[RPBE on rescaled rev-vdW-DF2 geometries] substitutional Sc at the Si site 5.0 Å below the Ni/Si-terminated NiSi(010) surface, lattice constants ordered b < a < c (remark: the same calculation in rev-vdW-DF2 missed its lab check on pure metals): substitution energy of Sc for Si relative to bulk Sc and bulk Si = 0.38 eV
[RPBE on r2SCAN geometries] Y at an Ta site in a-Ta₅₀N₃₂O₁₈, mean value over the sites sampled (remark: not checked against measurements; a learned potential made the glass): ΔE_sub, reference: bulk Y, bulk Ta = -0.18 eV
[rev-vdW-DF2] Pd in place of one Al atom in the top plane of the Al-terminated Al3Ti(110) surface (remark: this method missed its lab check on pure metals): substitution energy of Pd for Al relative to bulk Pd and bulk Al = -0.30 eV, segregation energy relative to the equivalent site 5.4 Å below the surface (negative if this site is favored) = -0.10 eV
[RPBE on r2SCAN geometries] La on Zr's site in amorphous Zr41Si11N48, mean over sites (remark: not checked against measurements; a learned potential made the glass): ΔE_sub, reference: bulk La, bulk Zr = 1.20 eV
[RPBE on rescaled rev-vdW-DF2 geometries] Pd in place of one Rh atom 5.2 Å below the Rh(110) surface (remark: the same calculation in rev-vdW-DF2 missed its lab check on pure metals): substitution energy of Pd for Rh relative to bulk Pd and bulk Rh = 0.29 eV
[RPBE on rescaled rev-vdW-DF2 geometries] Zr in place of one Ti atom in the top plane of the Ti(0001) surface (remark: the same calculation in rev-vdW-DF2 missed its lab check on pure metals; magnetic, but relaxed without spin): substitution energy of Zr for Ti relative to bulk Zr and bulk Ti = -0.14 eV, segregation energy relative to the equivalent site 4.5 Å below the surface (negative if this site is favored) = -0.33 eV
[RPBE on rescaled rev-vdW-DF2 geometries] Ir in place of one Mo atom in the top plane of the stepped Mo(321) surface (remark: the same calculation in rev-vdW-DF2 missed its lab check on pure metals): substitution energy of Ir for Mo relative to bulk Ir and bulk Mo = -0.77 eV, segregation energy relative to the equivalent site 4.0 Å below the surface (negative if this site is favored) = -1.01 eV
[r2SCAN+rVV10 on rescaled rev-vdW-DF2 geometries] Ge on one Si site 5.1 Å below the Si-terminated C49-TiSi₂(021) surface, lattice constants in the order a < c < b (remark: the same calculation in rev-vdW-DF2 missed its lab check on pure metals; the real surface would probably be partly covered by its own adatoms): substitution energy of Ge for Si relative to bulk Ge and bulk Si = 0.27 eV
[rev-vdW-DF2] (100) face of iridium with one rhodium atom incorporated substitutionally in its first atomic layer (remark: this method missed its lab check on pure metals; the real surface reconstructs, unlike this one): substitution energy of Rh for Ir relative to bulk Rh and bulk Ir = -0.30 eV, segregation energy relative to the equivalent site 3.8 Å below the surface (negative if this site is favored) = -0.21 eV
[RPBE on rescaled rev-vdW-DF2 geometries] Pd in place of one Ru atom in the top plane of the Ru(10-10) surface (remark: the same calculation in rev-vdW-DF2 missed its lab check on pure metals): substitution energy of Pd for Ru relative to bulk Pd and bulk Ru = -0.41 eV, segregation energy relative to the equivalent site 4.6 Å below the surface (negative if this site is favored) = -0.89 eV
[PBEsol on r2SCAN geometries] Zr at an Ru site in a-Ru₇₂B₂₈, mean value over the sites sampled (remark: not checked against measurements; a learned potential made the glass): ΔE_sub, reference: bulk Zr, bulk Ru = -0.97 eV
[r2SCAN+rVV10 on rescaled rev-vdW-DF2 geometries] substitutional Mg at the Ti site 0.4 Å below the Si/Ti-terminated TiSi(210) surface, axis convention b < c < a (remark: the same calculation in rev-vdW-DF2 missed its lab check on pure metals): substitution energy of Mg for Ti relative to bulk Mg and bulk Ti = 0.90 eV, segregation energy relative to the equivalent site 5.1 Å below the surface (negative if this site is favored) = -1.55 eV
[DFT-r2SCAN] Nb at an Ta site in a-Ta₄₀W₃₅Si₂₅, mean value over the sites sampled (remark: not checked against measurements; a learned potential made the glass; only 2 sites gave a value): ΔE_sub, reference: bulk Nb, bulk Ta = -0.05 eV
[r2SCAN+rVV10 on rescaled rev-vdW-DF2 geometries] one Nb-for-Si substitution 5.1 Å deep in PtSi(011) with Si termination, lattice constants ordered b < a < c (remark: the same calculation in rev-vdW-DF2 missed its lab check on pure metals): substitution energy of Nb for Si relative to bulk Nb and bulk Si = 1.93 eV
[BEEF-vdW on rescaled rev-vdW-DF2 geometries] Ru substituting for one Ti atom 4.2 Å below the (100) surface of TiN (remark: the same calculation in rev-vdW-DF2 missed its lab check on pure metals): substitution energy of Ru for Ti relative to bulk Ru and bulk Ti = 5.10 eV
[r2SCAN+rVV10 on rescaled rev-vdW-DF2 geometries] one Sc-for-Al substitution 2.9 Å deep in NiAl(100) with Al termination (remark: the same calculation in rev-vdW-DF2 missed its lab check on pure metals; the clean slab may be magnetic): substitution energy of Sc for Al relative to bulk Sc and bulk Al = 0.53 eV